Simulation summary

Compound  Symmetry  System  Method  Lowest optical phonon frequency at Γ (imaginary shown as negative) [cm⁻¹]
WMo intermetallic  Cmme, no. 67  -2% biaxial strain in the (010) plane  EAM (force field)  103.3
lead titanium sulfide Pb3Ti2S7  I4/mmm, no. 139  -  PET-OMat-S (machine-learned potential)  -147.1
Au3Zn intermetallic  Pm-3m, no. 221  on the lattice of Au3Cd  optB88-vdW  51.48
Cu4ICl3  P-43m, no. 215  -3% biaxial strain in the (111) plane, other dimensions held  DFT (PBEsol)  39.00